Computed values

[DD-PBE0 on HSE06 geometries] monoclinic HfO2 (P21/c), Ca_{Hf}–F_{O}, charge 0, spin 1/2, on the O site with 3 Hf at a mean 2.08 Å, about C1 symmetry, nucleus: Hf with 7 O at 2.04 to 2.26 Å, 4.01 Å from the atom with the most spin (remark: this charge is never the stable one; the isotropic part lacks core polarization): isotropic hyperfine coupling constant of ¹⁷⁷Hf = 8.37 MHz, ¹⁷⁷Hf anisotropic hyperfine parameter b (A∥ = a + 2b) = 3.46 MHz